Q: What does r²SCAN+U+rVV10 give for K3Fe2Cl9 in P-3m1?
A: The spacing between the uppermost valence band and the next one of like spin is 0.00 eV.

Task: estimate the r²SCAN result for Sr2Pd3AuSn4 in P-4m2.
Answer: Drude plasma frequency 4.88 eV, vF,rms 7.03 ×10⁵ m/s, interconnect figure of merit ρλ 15.0 ×10⁻¹⁶ Ω m², smallest principal plasma frequency 3.30 eV, maximum plasma energy ħω_p 5.50 eV and product of bulk resistivity and mean free path (ρ0λ) along the optimal axis 11.6 ×10⁻¹⁶ Ω m²

Task: estimate the HSE06 result for CaTa3S6 in P63/mcm.
Answer: calculated band gap 0.00 eV

Task: estimate the r²SCAN result for Rh5Ga2P in Pbam.
Answer: density of electronic states at εF 0.58 per eV per atom

Q: What does r²SCAN give for NdOs4B4 in P42/n?
A: The bulk modulus K is 272 GPa.

Task: estimate the r²SCAN result for CaCu2AlSi in Imm2.
Answer: reflectance at 450 nm 49 %, reflectance at 550 nm 51 %, reflectance at 633 nm 49 % and reflectance at 650 nm 49 %

Q: What does r²SCAN give for ZrNbSnC in P-3m1?
A: The V/N is 16.9 Å³/atom.

Q: What does r²SCAN give for ordered ScSn0.5Ge0.5 in P21/m?
A: The number of 3d electrons per scandium atom in filled states is 1.9, the occupied Sc 3d band centre relative to EF is -1.71 eV, the number of 5s electrons per tin atom in filled states is 1.4, the occupied Sn 5s band centre relative to EF is -7.81 eV, the number of 5p electrons per tin atom in filled states is 3.0 and the occupied Sn 5p band centre relative to EF is -2.81 eV.

Q: What does r²SCAN+rVV10 give for TiSiTe in P4/nmm?
A: The density of electronic states at εF is 0.32 per eV per atom.

Task: estimate the HSE06 result for BaReO4F in C2/m.
Answer: calculated band gap 5.53 eV

Q: What does r²SCAN give for CaReO4 in Pbcn?
A: The mean Bader effective charge QB of Ca is 1.66 e, the mean Bader effective charge QB of Re is 2.78 e and the mean Bader effective charge QB of O is -1.11 e.

Task: estimate the r²SCAN+U+rVV10 result for C4H8N2NiO6 in P21/c.
Answer: valence-band hole effective mass at an angle of 13° to c 7.4 m_e, b-axis hole effective mass 22 m_e and hole effective mass at 13° from the normal to the bc plane 34 m_e

Task: estimate the r²SCAN result for TiCoPdGa in F-43m.
Answer: number of 3d electrons per titanium atom in filled states 2.9, occupied Ti 3d band centre relative to EF -2.42 eV, number of 3d electrons per cobalt atom in filled states 7.8, occupied Co 3d band centre relative to EF -2.59 eV, number of 4d electrons per palladium atom in filled states 9.2 and occupied Pd 4d band centre relative to EF -4.36 eV

Q: What does r²SCAN give for ZrTiNi in Pnma?
A: The nearest-neighbour bond length d(Ti–Ni) is 2.44 Å and the nearest-neighbour bond length d(Zr–Ni) is 2.57 Å.

Q: What does r²SCAN+U give for BiFeO3 in R-3c?
A: The number of 2p electrons per oxygen atom in filled states is 5.1 and the VBM-referenced center of mass of the occupied O 2p partial DOS is -2.78 eV.

Task: estimate the r²SCAN result for TiAsTe in Immm.
Answer: unsigned quadrupole coupling constant (QCC) of As 154 MHz, highest nuclear quadrupole resonance frequency of arsenic 77.4 MHz, zz component of the Te electric-field-gradient tensor in its principal axis system -9.96 ×10²¹ V/m² and EFG asymmetry (Te) 0.81